Computed values

[HSE06] NiAs-type IrSb, uniaxial strain ε = +3.6% along [1-100]: lowest zone-centre optic mode frequency (negative when imaginary) = 20.17 1/cm
[HISS] La3Te2S (P-3m1): lowest zone-centre optic mode frequency (negative when imaginary) = 77.28 1/cm
[rVV10] Hf3S4Te2 (P-3m1): lowest zone-centre optic mode frequency (negative when imaginary) = 16.72 1/cm
[r2SCAN] V4ZnSnC2 (P-6m2): lowest zone-centre optic mode frequency (negative when imaginary) = 83.35 1/cm